With DFT (PBEsol), we obtain for AlO (space group No. 44) a mean electronic dielectric constant ε_∞ of 4.447 and a mean long-wavelength refractive index of 2.109. With DFT (PBEsol), we obtain for CaMg2CdO4 (space group No. 65) (under biaxial strain of -3% in the (001) plane) a mean electronic dielectric constant ε_∞ of 4.070 and a mean long-wavelength refractive index of 2.017. With r2SCAN meta-GGA, we obtain for KHS (space group R3m) a mean electronic dielectric constant ε_∞ of 2.715, a mean long-wavelength refractive index of 1.648 and an optical birefringence (extraordinary minus ordinary) of -0.055. With r2SCAN meta-GGA, we obtain for Cs2KRbAgAuP2 (space group No. 1) (remark: doubtful) a mean electronic dielectric constant ε_∞ of 6.059 and a mean long-wavelength refractive index of 2.461. Calculations on monoclinic H2CdO2 (under biaxial strain of +3% in the (001) plane) with DFT-LDA yield a mean electronic dielectric constant ε_∞ of 3.565 and a mean long-wavelength refractive index of 1.888. In experiments on unstrained H2CdO2 (P-3m1), the refractive index is 1.7 (at 589 nm, least principal value). With r2SCAN+D3(BJ)-ATM, we obtain for K2ScSbTe3S (space group No. 6) (ε_[001] = -1.2%, uniaxial) a mean electronic dielectric constant ε_∞ of 8.365 and a mean long-wavelength refractive index of 2.892. Calculations on Rb2NbSeBr3Cl2 (space group No. 42) with DFT (PBEsol) (remark: doubtful) yield a mean electronic dielectric constant ε_∞ of 4.188 and a mean long-wavelength refractive index of 2.047. Calculations on PbB2ZrS5O (space group P1) with DFT (PBEsol) yield a mean electronic dielectric constant ε_∞ of 8.358 and a mean long-wavelength refractive index of 2.891. Calculations on Sr2Sn (space group Fm-3m) with HLE16 (remark: doubtful) yield a mean electronic dielectric constant ε_∞ of 8.793 and a mean long-wavelength refractive index of 2.965. Calculations on Cs2SrCl4 (space group No. 139) with HLE16 yield a mean electronic dielectric constant ε_∞ of 2.043, a mean long-wavelength refractive index of 1.429 and an optical birefringence (extraordinary minus ordinary) of 0.015. With DFT (PBEsol), we obtain for CdZnS2 (space group P3m1) (remark: doubtful) a mean electronic dielectric constant ε_∞ of 6.223 and a mean long-wavelength refractive index of 2.494. With r2SCAN meta-GGA, we obtain for LiClF4 (space group No. 82) a mean electronic dielectric constant ε_∞ of 2.254, a mean long-wavelength refractive index of 1.501 and an optical birefringence (extraordinary minus ordinary) of -0.305. With DFT (PBEsol), we obtain for Mg2Cd3SSe4 (space group No. 44) (remark: doubtful) a mean electronic dielectric constant ε_∞ of 6.056 and a mean long-wavelength refractive index of 2.461. Calculations on CsRb2AuC4N4 (space group No. 9) with r2SCAN meta-GGA yield a mean electronic dielectric constant ε_∞ of 2.532 and a mean long-wavelength refractive index of 1.591. Calculations on Ca2Br3F (space group Pn-3m) with r2SCAN+D3(BJ)-ATM yield a mean electronic dielectric constant ε_∞ of 3.106, a mean long-wavelength refractive index of 1.762 and an optical birefringence (extraordinary minus ordinary) of 0.000. With DFT-LDA, we obtain for LiLuPdSn (space group No. 216) (remark: doubtful) a mean electronic dielectric constant ε_∞ of 20.41 and a mean long-wavelength refractive index of 4.518. With r2SCAN+D3(BJ)-ATM, we obtain for KScSTe (space group No. 160) a mean electronic dielectric constant ε_∞ of 6.578 and a mean long-wavelength refractive index of 2.565. Calculations on InBiTa2O8 (space group No. 2) with r2SCAN meta-GGA yield a mean electronic dielectric constant ε_∞ of 5.250 and a mean long-wavelength refractive index of 2.291. Calculations on Sr2HfPtO6 (space group C2/m) (+1.5% biaxial strain in the (001) plane) with r2SCAN+D3(BJ)-ATM yield a mean electronic dielectric constant ε_∞ of 5.131 and a mean long-wavelength refractive index of 2.265. Calculations on BeCd2Se3 (space group No. 9) with r2SCAN+D4 yield a mean electronic dielectric constant ε_∞ of 6.290 and a mean long-wavelength refractive index of 2.508. With r2SCAN meta-GGA, we obtain for RbCsMgCl4 (space group No. 107) a mean electronic dielectric constant ε_∞ of 2.532, a mean long-wavelength refractive index of 1.591 and an optical birefringence (extraordinary minus ordinary) of -0.015. With DFT (PBEsol), we obtain for K2Rb2SeTe (space group No. 160) a mean electronic dielectric constant ε_∞ of 3.477, a mean long-wavelength refractive index of 1.865 and an optical birefringence (extraordinary minus ordinary) of 0.000. With DFT (PBEsol), we obtain for HgSc2Se4 (space group No. 111) (remark: doubtful) a mean electronic dielectric constant ε_∞ of 7.700 and a mean long-wavelength refractive index of 2.775. With r2SCAN+D3(BJ)-ATM, we obtain for Sr3Ta2O8 (space group No. 166) a mean electronic dielectric constant ε_∞ of 3.338, a mean long-wavelength refractive index of 1.827 and an optical birefringence (extraordinary minus ordinary) of 0.034.